## GaAs, Ti interstitial defect (Ti_i), charge +2, spin 1, about C3v symmetry, nucleus: As with 4 Ga at 2.49 to 2.56 Å and 1 Ti at 2.80 Å, 2.8 Å from the atom with the most spin, mean of 3 alike
HSE results
⁷⁵As nuclear quadrupole coupling constant: 34.1 MHz
asymmetry parameter η: 0.84
Voronoi spin population of the atom: 0.017 electrons
atomic s spin population ρs (PAW sphere): -0.001 electrons
l = 1 component of the spin population in the atom's PAW sphere: -0.003 electrons
d-projected spin magnetization within the atom's PAW sphere: 0.002 electrons